First-principles data

WC gives Fe3PdNi2 [#12] (+1% (001) biaxial strain) a theoretical E_gap of 0.00 eV. GW (G₀W₀@PBEsol) gives SnGeO4 [Cmmm] a theoretical E_gap of 2.13 eV. GW (G₀W₀@PBE) gives NaInCl4 [P3m1] a theoretical E_gap of 1.10 eV. DFT-PBE predicts that ZrVN2 [#123] (+2.25% uniaxial deformation along [110], cell otherwise fixed) has a theoretical E_gap of 0.00 eV.